Formula	Space group	System	Theory	Remark	ΔE_f [eV atom⁻¹]
ordered ZnSn₀.₅Ge₀.₅N₂	Pc, monoclinic	-	DFT (LDA)	doubtful: it includes the strain energy of another functional's geometry	-0.49
ordered CdS₀.₅Te₀.₅	P3m1, trigonal	P3m1 order with 38% unlike pairs	DFT-PBEsol	-	-0.45